MgCu₂Se₂ [P3̄m1, No. 164] / HSE06 / lowest optical phonon frequency at Γ (imaginary shown as negative): 88.93 1/cm
antifluorite lithium oxide, +3% uniaxial strain along [111] / PBEsol (remark: doubtful) / directionally averaged lattice thermal conductivity κL at room temperature: 17.07 W/mK
In₆Sb₂Se₃S [Amm2, No. 38] / PET-OMAD-S (machine-learned potential) / frequency of the highest optical mode at Γ in the computed cell: 203.4 1/cm
Hf₄AgGaN₂ [P6̄m2, No. 187] / PBEsol / elastic stiffness constant C33: 270.8 GPa / elastic stiffness constant C44: 67.15 GPa / νH: 0.291 / polycrystalline P-wave velocity: 4.695 km/s / transverse sound velocity vt of the polycrystalline aggregate: 2.549 km/s / Debye temperature ΘD from the average sound velocity: 340.2 K